Computed values

Calculations on W-site Nb in GeSiTiW (Pmm2) (1 in every 8 substituted) with r2SCAN meta-GGA yield a cell parameter a of 3.120 Å, a b lattice parameter of 8.039 Å, a c of 4.854 Å, a doped-site bond distance d$_{avg}$, averaged over the 12 nearest neighbours of 2.842 Å and a ΔV/V (per-atom volumes) of 0.739 %.
Calculations on Ge-site Zn in C40 tantalum digermanide (5.56% Zn-doped) with DFT (PBEsol) yield a cell parameter a of 4.928 Å, a c of 6.760 Å, a doped-site bond distance d$_{avg}$, averaged over the 10 nearest neighbours of 2.760 Å and a ΔV/V (per-atom volumes) of -0.297 %.
Calculations on Si-site Sn (8-fold site) in Ca$_{5}$Si$_{3}$ (Fmmm) (1 in every 12 substituted) with DFT (PBEsol) yield a cell parameter a of 10.73 Å, a b lattice parameter of 10.73 Å, a c of 14.67 Å, a doped-site bond distance d$_{avg}$, averaged over the 8 nearest neighbours of 3.301 Å and a ΔV/V (per-atom volumes) of 1.490 %.
Calculations on Ag$_{6}$SiZn (Pmm2) with DFT (PBE) yield a cell parameter a of 2.935 Å, a b lattice parameter of 9.149 Å and a c of 5.096 Å.